Computed values

Compound & System & Method & Remark & Initial-state In 1s binding-energy shift (relative to its element's mean in the defect-free film) [eV] & Initial-state In 1s binding-energy shift (relative to the same atom without the defect) [eV] \\
\hline
amorphous In-Zn mixed oxide with a molar In-to-Zn ratio of 1:1 & In atom (bonded to 6 O; 2.81 Å from the defect) at interstitial H (charge -1; as a hydroxyl; nearest metals In at 2.3 Å, In at 2.7 Å, Zn at 2.8 Å, In at 2.8 Å and Zn at 3.0 Å) & r2SCAN & not checked against measurements; a learned potential made the glass; it may ionize in a larger cell; metals trap two of the electrons, and in HSE06 such forms are almost never as stable as charge +1; includes a lasting rearrangement of the glass; without the cell's charged background, about 0.2 eV higher per unit of positive charge; with the core hole its sign may differ & 0.03 & 0.14 \\
low-density a-InGaZnO4 (ρ = 4.75 g/cm³) & In atom (bonded to 5 O; to 6 O without the defect; 2.53 Å from the defect) at an O vacancy (charge 0; the missing O was bonded to 3 In and 1 Ga; nearest metals In at 1.6 Å, In at 2.2 Å, In at 2.5 Å, Ga at 2.6 Å and Zn at 3.4 Å) & r2SCAN & not checked against measurements; a learned potential made the glass; with the core hole its sign may differ & -0.24 & 0.19 \\
In-Ga-Zn oxide (amorphous, 2:1:2 metal atomic ratio) & In atom (bonded to 6 O; 3.43 Å from the defect) at interstitial H (charge +1; as a hydroxyl; nearest metals Ga at 2.4 Å, In at 2.4 Å, In at 2.7 Å, Zn at 2.8 Å and Zn at 3.0 Å) & r2SCAN & not checked against measurements; a learned potential made the glass; without the cell's charged background, about 0.2 eV higher per unit of positive charge; with the core hole its sign may differ & -0.24 & 0.25 \\
In-Ga-Zn oxide (amorphous, 10:1:1 metal atomic ratio) & In atom (bonded to 5 O; 2.53 Å from the defect) at interstitial H (charge -1; as a hydroxyl; nearest metals In at 2.4 Å, In at 2.5 Å, In at 2.5 Å, In at 2.6 Å and In at 3.1 Å) & r2SCAN & not checked against measurements; a learned potential made the glass; it may ionize in a larger cell; metals trap two of the electrons, and in HSE06 such forms are almost never as stable as charge +1; includes a lasting rearrangement of the glass; without the cell's charged background, about 0.2 eV higher per unit of positive charge; with the core hole its sign may differ & 0.54 & 0.42 \\
In-Ga-Zn oxide (amorphous, 1:1:2 metal atomic ratio) & In atom (bonded to 5 O; to 6 O without the defect; 2.47 Å from the defect) at interstitial H (charge +1; as a hydroxyl; nearest metals In at 2.5 Å, In at 2.6 Å, Zn at 2.7 Å, In at 2.8 Å and Zn at 2.8 Å) & r2SCAN & not checked against measurements; a learned potential made the glass; without the cell's charged background, about 0.2 eV higher per unit of positive charge; with the core hole its sign may differ & 0.03 & 0.13 \\
amorphous In-Ga mixed oxide with a molar In-to-Ga ratio of 1:2 & In atom (bonded to 6 O; 3.30 Å from the defect) at an O vacancy (charge +2; the missing O was bonded to 1 In and 2 Ga; nearest metals In at 1.9 Å, Ga at 2.0 Å, Ga at 2.1 Å, In at 3.3 Å and In at 3.4 Å) & r2SCAN & not checked against measurements; a learned potential made the glass; includes a lasting rearrangement of the glass; without the cell's charged background, about 0.2 eV higher per unit of positive charge; with the core hole its sign may differ & 0.55 & 0.50 \\
amorphous In-Ga-Zn oxide (In:Ga:Zn = 2:1:1) & In atom (with a share of the trapped electrons; neighbours O at 2.17, 2.18 and 2.44 Å; H at 2.10 Å; nearest metal In at 3.03 Å; 1.89 Å from the defect) at an O vacancy holding one H (charge -1; as H on metal; the missing O was bonded to 2 In and 1 Ga; nearest metals In at 1.9 Å, Ga at 2.1 Å, In at 2.3 Å, Zn at 2.7 Å and Zn at 3.2 Å) & r2SCAN & not checked against measurements; a learned potential made the glass; it may ionize in a larger cell; metals trap two of the electrons, and in HSE06 such forms are almost never as stable as charge +1; without the cell's charged background, about 0.2 eV higher per unit of positive charge; with the core hole its sign may differ & 0.43 & 0.14 \\
In-Ga-Zn oxide (amorphous, 5:1:3 metal atomic ratio) & In atom (bonded to 5 O; 3.12 Å from the defect) at interstitial H (charge -1; as a hydroxyl; nearest metals Ga at 2.4 Å, Ga at 2.5 Å, In at 2.6 Å, Zn at 3.0 Å and In at 3.1 Å) & r2SCAN & not checked against measurements; a learned potential made the glass; it may ionize in a larger cell; metals trap two of the electrons, and in HSE06 such forms are almost never as stable as charge +1; includes a lasting rearrangement of the glass; without the cell's charged background, about 0.2 eV higher per unit of positive charge; with the core hole its sign may differ & 0.22 & 0.06 \\
In-Ga-Zn oxide (amorphous, 4:2:3 metal atomic ratio) & In atom (bonded to 6 O; 3.78 Å from the defect) at interstitial H (charge -1; as H on metal; nearest metals Zn at 1.7 Å, In at 2.0 Å, Ga at 2.5 Å, Zn at 3.0 Å and In at 3.1 Å) & r2SCAN & not checked against measurements; a learned potential made the glass; usually not the lowest form at this charge; includes a lasting rearrangement of the glass; without the cell's charged background, about 0.2 eV higher per unit of positive charge; with the core hole its sign may differ & 0.10 & 0.08 \\
In-Ga-Zn oxide (amorphous, 3:1:2 metal atomic ratio) & In atom (bonded to 5 O and 1 H; to 5 O without the defect; 1.81 Å from the defect) at interstitial H (charge -1; as H on metal; nearest metals Zn at 1.8 Å, In at 1.8 Å, Ga at 2.3 Å, Zn at 2.6 Å and In at 3.5 Å) & r2SCAN & not checked against measurements; a learned potential made the glass; usually not the lowest form at this charge; without the cell's charged background, about 0.2 eV higher per unit of positive charge; with the core hole its sign may differ & -0.33 & -0.20 \\
amorphous In2O3 & In atom (bonded to 5 O; 3.48 Å from the defect) at an O vacancy (charge +2; the missing O was bonded to 3 In; nearest metals In at 2.1 Å, In at 2.1 Å, In at 2.3 Å, In at 3.5 Å and In at 3.6 Å) & r2SCAN & not checked against measurements; a learned potential made the glass; includes a lasting rearrangement of the glass; without the cell's charged background, about 0.2 eV higher per unit of positive charge; with the core hole its sign may differ & 0.17 & 0.29 \\
In-Ga-Zn oxide (amorphous, 4:1:1 metal atomic ratio) & In atom (neighbours O at 2.08, 2.13, 2.19 and 2.22 Å; H at 1.80 Å; nearest metal Zn at 3.04 Å; 1.8 Å from the defect) at an O vacancy holding one H (charge +1; as H on metal; the missing O was bonded to 2 In, 1 Ga and 1 Zn; nearest metals In at 2.1 Å, Ga at 2.1 Å, In at 2.2 Å, Zn at 2.4 Å and Zn at 3.4 Å) & r2SCAN & not checked against measurements; a learned potential made the glass; without the cell's charged background, about 0.2 eV higher per unit of positive charge; with the core hole its sign may differ & 0.46 & 0.23 \\
amorphous In-Ga-Zn oxide (In:Ga:Zn = 3:2:1) & In atom (bonded to 4 O; to 5 O without the defect; 2.61 Å from the defect) at an O vacancy holding one H (charge +1; as H on metal; the missing O was bonded to 2 In and 1 Zn; nearest metals In at 1.9 Å, Zn at 2.3 Å, In at 2.6 Å, Ga at 2.9 Å and Ga at 3.3 Å) & r2SCAN & not checked against measurements; a learned potential made the glass; includes a lasting rearrangement of the glass; without the cell's charged background, about 0.2 eV higher per unit of positive charge; with the core hole its sign may differ & 0.24 & 0.64 \\
In-Ga-Zn oxide (amorphous, 5:1:6 metal atomic ratio) & In atom (bonded to 5 O; 2.76 Å from the defect) at an O vacancy (charge +2; the missing O was bonded to 1 In, 1 Ga and 1 Zn; nearest metals Zn at 2.4 Å, Ga at 2.7 Å, In at 2.8 Å, Zn at 3.2 Å and Zn at 3.3 Å) & r2SCAN & not checked against measurements; a learned potential made the glass; without the cell's charged background, about 0.2 eV higher per unit of positive charge; with the core hole its sign may differ & 0.09 & -0.26 \\
amorphous In-Ga mixed oxide with a molar In-to-Ga ratio of 1:1 & In atom (neighbours O at 2.09, 2.15, 2.17 and 2.24 Å; H at 1.90 Å; nearest metal In at 3.21 Å; 1.9 Å from the defect) at an O vacancy holding one H (charge -1; as H on metal; the missing O was bonded to 4 In; nearest metals In at 2.1 Å, In at 2.3 Å, In at 2.3 Å, In at 2.6 Å and Ga at 3.1 Å) & r2SCAN & not checked against measurements; a learned potential made the glass; it may ionize in a larger cell; metals trap two of the electrons, and in HSE06 such forms are almost never as stable as charge +1; without the cell's charged background, about 0.2 eV higher per unit of positive charge; with the core hole its sign may differ & 0.22 & 0.17 \\
In-Ga-Zn oxide (amorphous, 1:2:1 metal atomic ratio) & In atom (bonded to 4 O and 1 H; to 5 O without the defect; 1.91 Å from the defect) at an O vacancy holding two H (charge 0; as two H on metals; the missing O was bonded to 1 In, 2 Ga and 1 Zn; nearest metals Ga at 1.8 Å, Ga at 2.1 Å, In at 2.1 Å, Zn at 2.6 Å and Zn at 3.6 Å) & r2SCAN & not checked against measurements; a learned potential made the glass; with the core hole its sign may differ & 0.16 & 0.55 \\